compound & symmetry & case & method & result \\
\hline
Pb$_{2}$SbI & R$\bar{3}$m & - & PET-OMAD-S (machine-learned potential) & K$_{0}$ 33 GPa \\
Sr2In2O5 & I-42m & on the lattice of Ba2In2O5 & HLE16 & average high-frequency dielectric constant 3.428; mean long-wavelength refractive index 1.851; birefringence Δn (n$_{e}$ − n$_{o}$) -0.028 \\
Mg3CdTe4 & P-43m & -1% uniaxial strain along [111] & WC & strain energy per atom 0.468 meV/atom; σ$_{uniaxial}$ (tensile > 0) -0.440 GPa \\
FeTaO$_{4}$ & I$\bar{4}$m2 & (001)-plane biaxial strain: -2.4% & GGA-PBEsol & average volume per atom 12.0 A^3/atom \\